Computed values

According to PBEsol+DMFT, CoMn₃B₂ (Fmm2) has a largest lasting moment of a d shell in the paramagnet of 1.527 μB, a largest instantaneous moment of a d shell of 2.433 μB and a mass enhancement of the quasiparticles of 2.404.